{"compound": "Si(110):F (1 F per top Si)", "system": "etch step (*Si)(*SiF)2SiF + MeOH(g) → (*Si)(*SiF)2Si(OCH3) + HF(g) (MeOH replacing F), simulation box with 1.25 nm² in-plane area", "method": "r2SCAN+rVV10", "remark": "not checked against measurements", "energy of adsorption before reaction (negative = favourable) [eV]": -0.57, "E(separated products) − E(separated reactants) [eV]": 0.12, "adsorbed product complex energy with respect to the isolated reactants [eV]": 0.10, "desorption energy E_des of the volatile product [eV]": 0.02}